First-principles data

Within transition-state theory on r2SCAN+rVV10, the reaction WF6 → WF5* + F* at a full inhibitor layer of bis(dimethylamino)dimethylsilane (bound by SiMe2(NMe2)2 → SiC4H12N* + C2H6N*; 1.3 per nm²), less one molecule per cell, on W (110), bare (A = 1.48 nm², P = 10 Pa) (remark: not checked against measurements; with estimated vibrations) is found to have a log10 of the frequency factor for reaction of the adsorbed molecule in s⁻¹ at 400 °C of 13.3 and a log10(k/s⁻¹) from the adsorbed state at 400 °C of 8.8.

Within transition-state theory on r2SCAN+rVV10, the reaction [C4H9O3Si]H* + Ru(EtCp)2 → [C4H9O3Si]Ru(EtCp)* + EtCpH (Ru(EtCp)2 = bis(ethylcyclopentadienyl)ruthenium) at a full inhibitor layer of butyltrihydroxysilane (bound by Si(nBu)(OH)3 → SiC4H11O3* + ½ H2; 5.1 per nm²), less one molecule per cell, on Ru (0001), bare (A = 1.57 nm², P = 10 Pa) (remark: not checked against measurements; a higher saddle may lie on the way; the reference layer relaxed to a lower form; with estimated vibrations) is found to have a log10 of the frequency factor for reaction of the adsorbed molecule in s⁻¹ at 250 °C of 12.8.